Computed values

Ta6Mo5Sb (tantalum molybdenum antimonide) in Immm by DFT-r2SCAN -> ρλ along the worst axis 22.3 ×10⁻¹⁶ Ω m²
ScZr14Ta in Amm2 by DFT-r2SCAN -> ρλ along the worst axis 42.3 ×10⁻¹⁶ Ω m²
Ti4AlSn intermetallic in C2/m by DFT-r2SCAN -> ρλ along the worst axis 55.1 ×10⁻¹⁶ Ω m²
Fe2Rh4ZnGa intermetallic in P4/mmm by DFT-r2SCAN -> ρλ along the worst axis 27.5 ×10⁻¹⁶ Ω m², transport spin polarisation 90 %
NiRu3Ga4 intermetallic in Pmmm by DFT-r2SCAN -> ρλ along the worst axis 16.1 ×10⁻¹⁶ Ω m²
Y5Rh2Te2 (yttrium rhodium telluride) in Cmce by r2SCAN+rVV10 -> ρλ along the worst axis 100 ×10⁻¹⁶ Ω m², transport spin polarisation 17 %
ScCo2Ge2 (scandium cobalt germanide) in I4/mmm by DFT-r2SCAN -> ρλ along the worst axis 20.6 ×10⁻¹⁶ Ω m²
ZnAs (zinc arsenide) in Imm2 by DFT-r2SCAN -> ρλ along the worst axis 88.4 ×10⁻¹⁶ Ω m²
Ni2RhZn intermetallic in I4/mmm by DFT-r2SCAN -> ρλ along the worst axis 12.3 ×10⁻¹⁶ Ω m², transport spin polarisation 32 %
Hf2RhPt intermetallic in Pmc2_1 by DFT-r2SCAN -> ρλ along the worst axis 17.9 ×10⁻¹⁶ Ω m²
Chevrel phase YbMo6Se8 by DFT-r2SCAN -> ρλ along the worst axis 63.7 ×10⁻¹⁶ Ω m², transport spin polarisation 14 %
La2Au4SnSb (lanthanum gold tin antimonide) in P-3m1 by DFT-r2SCAN -> ρλ along the worst axis 35.5 ×10⁻¹⁶ Ω m²